amorphous HfO2 with 6.7 OH per nm², C atom (in C4H10O3P; bonded to 3 H and C) of reacted BuPO3H2 (split into C4H10O3P (on Hf) and H (on O)), coverage 0.42 per nm² by r²SCAN+rVV10 (remark: one small patch, and a learned potential made the glass; other products may be lower) → bond distance R(C–H) 1.09 Å, bonded C–C distance 1.53 Å, height relative to the topmost heavy atom of the surface before adsorption 0.5 Å
α-cristobalite SiO2(101) with 4.9 single silanols per nm², C atom (bonded to 3 H and C; one of 8 alike) of intact adsorbed Zr(OiPr)4, coverage 0.61 per nm² by r²SCAN+rVV10 (remark: at best metastable, as a reacted form is lower) → bond distance R(C–H) 1.09 Å, bonded C–C distance 1.52 Å, height relative to the topmost heavy atom of the surface before adsorption 5.9 Å